Within r²SCAN + T-matrix and Boltzmann transport, a vanadium atom occupying a carbon lattice site in 4H-SiC (P6_3mc) (4H polytype, quasi-cubic (k) C site, neutral, 3 unpaired electrons, V relaxed off the site, like an interstitial beside a vacancy, 1e20 defects/cm³) (remark: this method missed its lab check; leaves out scattering by the defect's spin or reorientation) is found to have a mean phonon-defect scattering rate from the mass change alone (2 THz) of 0.15 ns⁻¹, a mean phonon-defect scattering rate from the mass change alone (3 THz) of 0.87 ns⁻¹, a mean phonon-defect scattering rate from the mass change alone (4 THz) of 3.5 ns⁻¹, a mean phonon-defect scattering rate from the mass change alone (6 THz) of 40 ns⁻¹, a mean phonon-defect scattering rate from the mass change alone (8 THz) of 110 ns⁻¹ and a mean phonon-defect scattering rate from the mass change alone (12 THz) of 45 ns⁻¹.

N on O's site in α-Ga2O3 (R-3c) (charge -1, no free-carrier scattering, 1e20 defects/cm³) was studied in HSE06 (partly with r²SCAN force constants) + T-matrix and Boltzmann transport (remark: the same calculation in r2SCAN missed its lab check on dopants that give free carriers), where its mean phonon-defect scattering rate from the mass change alone (1.5 THz) equals 0.00018 ns⁻¹, its mean phonon-defect scattering rate from the mass change alone (2 THz) equals 0.00053 ns⁻¹, its mean phonon-defect scattering rate from the mass change alone (3 THz) equals 0.0023 ns⁻¹, its mean phonon-defect scattering rate from the mass change alone (4 THz) equals 0.0050 ns⁻¹, its mean phonon-defect scattering rate from the mass change alone (6 THz) equals 0.0042 ns⁻¹ and its mean phonon-defect scattering rate from the mass change alone (8 THz) equals 0.13 ns⁻¹.

Within PBEsol (partly with r²SCAN force constants) + T-matrix and Boltzmann transport, Zn on B's site in BN (F-43m) (charge -1, no free-carrier scattering, 1e20 defects/cm³) (remark: the same calculation in r2SCAN missed its lab check on dopants that give free carriers) is found to have a mean phonon-defect scattering rate from the mass change alone (3 THz) of 0.55 ns⁻¹, a mean phonon-defect scattering rate from the mass change alone (4 THz) of 2.2 ns⁻¹, a mean phonon-defect scattering rate from the mass change alone (6 THz) of 24 ns⁻¹, a mean phonon-defect scattering rate from the mass change alone (8 THz) of 300 ns⁻¹, a mean phonon-defect scattering rate from the mass change alone (12 THz) of 110 ns⁻¹ and a mean phonon-defect scattering rate from the mass change alone (16 THz) of 68 ns⁻¹.

Within HSE06 (partly with r²SCAN force constants) + T-matrix and Boltzmann transport, Gd on In's site in zinc-blende InP (F-43m) (neutral, 1e20 defects/cm³) (remark: the same calculation in r2SCAN missed its lab check) is found to have a mean phonon-defect scattering rate from the mass change alone (0.5 THz) of 0.0066 ns⁻¹, a mean phonon-defect scattering rate from the mass change alone (1 THz) of 0.17 ns⁻¹, a mean phonon-defect scattering rate from the mass change alone (1.5 THz) of 2.6 ns⁻¹, a mean phonon-defect scattering rate from the mass change alone (2 THz) of 13 ns⁻¹ and a mean phonon-defect scattering rate from the mass change alone (3 THz) of 7.4 ns⁻¹.

The Al_Ga defect in wurtzite GaN (neutral, 1e20 defects/cm³) was studied in PBEsol (partly with r²SCAN force constants) + T-matrix and Boltzmann transport (remark: the same calculation in r2SCAN missed its lab check), where its mean phonon-defect scattering rate from the mass change alone (1 THz) equals 0.018 ns⁻¹, its mean phonon-defect scattering rate from the mass change alone (1.5 THz) equals 0.088 ns⁻¹, its mean phonon-defect scattering rate from the mass change alone (2 THz) equals 0.27 ns⁻¹, its mean phonon-defect scattering rate from the mass change alone (3 THz) equals 1.4 ns⁻¹, its mean phonon-defect scattering rate from the mass change alone (4 THz) equals 5.3 ns⁻¹ and its mean phonon-defect scattering rate from the mass change alone (6 THz) equals 38 ns⁻¹.

Within PBEsol (partly with r²SCAN force constants) + T-matrix and Boltzmann transport, the Sn_Ga defect in ZnInGaO4 (R3m) (ordered model, charge +1, no free-carrier scattering, 1e20 defects/cm³) (remark: the same calculation in r2SCAN missed its lab check on dopants that give free carriers; the real, disordered material conducts heat much less well) is found to have a mean phonon-defect scattering rate from the mass change alone (0.5 THz) of 0.0031 ns⁻¹, a mean phonon-defect scattering rate from the mass change alone (1 THz) of 0.051 ns⁻¹, a mean phonon-defect scattering rate from the mass change alone (1.5 THz) of 0.30 ns⁻¹, a mean phonon-defect scattering rate from the mass change alone (2 THz) of 1.0 ns⁻¹, a mean phonon-defect scattering rate from the mass change alone (3 THz) of 2.9 ns⁻¹ and a mean phonon-defect scattering rate from the mass change alone (4 THz) of 25 ns⁻¹.

The Cu_Al defect in zinc-blende AlAs (F-43m) (charge -2, no free-carrier scattering, 1e20 defects/cm³) was studied in r²SCAN + T-matrix and Boltzmann transport (remark: this method missed its lab check on dopants that give free carriers), where its mean phonon-defect scattering rate from the mass change alone (0.5 THz) equals 0.0038 ns⁻¹, its mean phonon-defect scattering rate from the mass change alone (1 THz) equals 0.073 ns⁻¹, its mean phonon-defect scattering rate from the mass change alone (1.5 THz) equals 0.52 ns⁻¹, its mean phonon-defect scattering rate from the mass change alone (2 THz) equals 3.1 ns⁻¹, its mean phonon-defect scattering rate from the mass change alone (3 THz) equals 19 ns⁻¹ and its mean phonon-defect scattering rate from the mass change alone (4 THz) equals 11 ns⁻¹.

Within PBEsol (partly with r²SCAN force constants) + T-matrix and Boltzmann transport, B on Be's site in wurtzite BeO (P63mc) (charge -1, B relaxed off the site, no free-carrier scattering, 1e20 defects/cm³) (remark: the same calculation in r2SCAN missed its lab check on dopants that give free carriers) is found to have a mean phonon-defect scattering rate from the mass change alone (3 THz) of 0.0021 ns⁻¹, a mean phonon-defect scattering rate from the mass change alone (4 THz) of 0.0068 ns⁻¹, a mean phonon-defect scattering rate from the mass change alone (6 THz) of 0.038 ns⁻¹, a mean phonon-defect scattering rate from the mass change alone (8 THz) of 0.15 ns⁻¹, a mean phonon-defect scattering rate from the mass change alone (12 THz) of 1.0 ns⁻¹ and a mean phonon-defect scattering rate from the mass change alone (16 THz) of 0.97 ns⁻¹.

Within HSE06 (partly with r²SCAN force constants) + T-matrix and Boltzmann transport, the P_Zn defect in wurtzite ZnO (P6_3mc) (charge +3, no free-carrier scattering, 1e20 defects/cm³) (remark: the same calculation in r2SCAN missed its lab check on dopants that give free carriers) is found to have a mean phonon-defect scattering rate from the mass change alone (1.5 THz) of 0.20 ns⁻¹, a mean phonon-defect scattering rate from the mass change alone (2 THz) of 0.64 ns⁻¹, a mean phonon-defect scattering rate from the mass change alone (3 THz) of 5.2 ns⁻¹ and a mean phonon-defect scattering rate from the mass change alone (4 THz) of 17 ns⁻¹.

Within PBEsol (partly with r²SCAN force constants) + T-matrix and Boltzmann transport, the In_C defect in diamond (C) (charge +1, 2 unpaired electrons, no free-carrier scattering, 1e20 defects/cm³) (remark: the same calculation in r2SCAN missed its lab check on dopants that give free carriers; leaves out scattering by the defect's spin or reorientation; rough, as its spin state depends on the k-points) is found to have a mean phonon-defect scattering rate from the mass change alone (4 THz) of 6.1 ns⁻¹, a mean phonon-defect scattering rate from the mass change alone (6 THz) of 110 ns⁻¹, a mean phonon-defect scattering rate from the mass change alone (8 THz) of 860 ns⁻¹, a mean phonon-defect scattering rate from the mass change alone (12 THz) of 100 ns⁻¹, a mean phonon-defect scattering rate from the mass change alone (16 THz) of 60 ns⁻¹ and a mean phonon-defect scattering rate from the mass change alone (24 THz) of 80 ns⁻¹.

Mn on Al's site in α-Al2O3 (R-3c) (charge +1, 3 unpaired electrons, no free-carrier scattering, 1e20 defects/cm³) was studied in PBEsol (partly with r²SCAN force constants) + T-matrix and Boltzmann transport (remark: the same calculation in r2SCAN missed its lab check on dopants that give free carriers; leaves out scattering by the defect's spin or reorientation), where its mean phonon-defect scattering rate from the mass change alone (2 THz) equals 0.096 ns⁻¹, its mean phonon-defect scattering rate from the mass change alone (3 THz) equals 0.60 ns⁻¹, its mean phonon-defect scattering rate from the mass change alone (4 THz) equals 2.7 ns⁻¹, its mean phonon-defect scattering rate from the mass change alone (6 THz) equals 45 ns⁻¹, its mean phonon-defect scattering rate from the mass change alone (8 THz) equals 65 ns⁻¹ and its mean phonon-defect scattering rate from the mass change alone (12 THz) equals 30 ns⁻¹.

Within PBEsol (partly with r²SCAN force constants) + T-matrix and Boltzmann transport, the Sb_Ge defect in zinc-blende GeSi (ordered model, charge +1, no free-carrier scattering, 1e20 defects/cm³) (remark: the same calculation in r2SCAN missed its lab check on dopants that give free carriers; the real, disordered material conducts heat much less well) is found to have a mean phonon-defect scattering rate from the mass change alone (0.5 THz) of 0.0057 ns⁻¹, a mean phonon-defect scattering rate from the mass change alone (1 THz) of 0.11 ns⁻¹, a mean phonon-defect scattering rate from the mass change alone (1.5 THz) of 0.87 ns⁻¹, a mean phonon-defect scattering rate from the mass change alone (2 THz) of 8.7 ns⁻¹, a mean phonon-defect scattering rate from the mass change alone (3 THz) of 22 ns⁻¹ and a mean phonon-defect scattering rate from the mass change alone (4 THz) of 17 ns⁻¹.

Within r²SCAN + T-matrix and Boltzmann transport, the Ga_B defect in zinc-blende BP (F-43m) (neutral, 1e20 defects/cm³) (remark: this method missed its lab check) is found to have a mean phonon-defect scattering rate from the mass change alone (1.5 THz) of 0.14 ns⁻¹, a mean phonon-defect scattering rate from the mass change alone (2 THz) of 0.48 ns⁻¹, a mean phonon-defect scattering rate from the mass change alone (3 THz) of 3.5 ns⁻¹, a mean phonon-defect scattering rate from the mass change alone (4 THz) of 20 ns⁻¹, a mean phonon-defect scattering rate from the mass change alone (6 THz) of 250 ns⁻¹ and a mean phonon-defect scattering rate from the mass change alone (8 THz) of 85 ns⁻¹.

The S_O defect in baddeleyite-type HfO2 (threefold O site, neutral, S relaxed off the site, 1e20 defects/cm³) was studied in r²SCAN + T-matrix and Boltzmann transport (remark: this method missed its lab check; the host's anharmonic force constants fit less well than usual), where its mean phonon-defect scattering rate from the mass change alone (1.5 THz) equals 0.011 ns⁻¹, its mean phonon-defect scattering rate from the mass change alone (2 THz) equals 0.034 ns⁻¹, its mean phonon-defect scattering rate from the mass change alone (3 THz) equals 0.26 ns⁻¹, its mean phonon-defect scattering rate from the mass change alone (4 THz) equals 2.5 ns⁻¹, its mean phonon-defect scattering rate from the mass change alone (6 THz) equals 16 ns⁻¹ and its mean phonon-defect scattering rate from the mass change alone (8 THz) equals 28 ns⁻¹.

The N_O defect in MgO (Fm-3m) (charge +1, 2 unpaired electrons, no free-carrier scattering, 1e20 defects/cm³) was studied in r²SCAN + T-matrix and Boltzmann transport (remark: this method missed its lab check on dopants that give free carriers; leaves out scattering by the defect's spin or reorientation), where its mean phonon-defect scattering rate from the mass change alone (2 THz) equals 0.00055 ns⁻¹, its mean phonon-defect scattering rate from the mass change alone (3 THz) equals 0.0026 ns⁻¹, its mean phonon-defect scattering rate from the mass change alone (4 THz) equals 0.0078 ns⁻¹, its mean phonon-defect scattering rate from the mass change alone (6 THz) equals 0.033 ns⁻¹, its mean phonon-defect scattering rate from the mass change alone (8 THz) equals 0.050 ns⁻¹ and its mean phonon-defect scattering rate from the mass change alone (12 THz) equals 3.4 ns⁻¹.

Mg on Al's site in wurtzite AlN (P63mc) (charge -1, no free-carrier scattering, 1e20 defects/cm³) was studied in r²SCAN + T-matrix and Boltzmann transport (remark: this method missed its lab check on dopants that give free carriers), where its mean phonon-defect scattering rate from the mass change alone (2 THz) equals 0.0011 ns⁻¹, its mean phonon-defect scattering rate from the mass change alone (3 THz) equals 0.0058 ns⁻¹, its mean phonon-defect scattering rate from the mass change alone (4 THz) equals 0.019 ns⁻¹, its mean phonon-defect scattering rate from the mass change alone (6 THz) equals 0.13 ns⁻¹, its mean phonon-defect scattering rate from the mass change alone (8 THz) equals 0.94 ns⁻¹ and its mean phonon-defect scattering rate from the mass change alone (12 THz) equals 1.8 ns⁻¹.

The Cu_In defect in bixbyite In2O3 (Ia-3) (S6-symmetric In site, charge +2, no free-carrier scattering, 1e20 defects/cm³) was studied in HSE06 (partly with r²SCAN force constants) + T-matrix and Boltzmann transport (remark: the same calculation in r2SCAN missed its lab check on dopants that give free carriers), where its mean phonon-defect scattering rate from the mass change alone (0.5 THz) equals 0.0029 ns⁻¹, its mean phonon-defect scattering rate from the mass change alone (1 THz) equals 0.045 ns⁻¹, its mean phonon-defect scattering rate from the mass change alone (1.5 THz) equals 0.23 ns⁻¹, its mean phonon-defect scattering rate from the mass change alone (2 THz) equals 0.77 ns⁻¹, its mean phonon-defect scattering rate from the mass change alone (3 THz) equals 8.1 ns⁻¹ and its mean phonon-defect scattering rate from the mass change alone (4 THz) equals 20 ns⁻¹.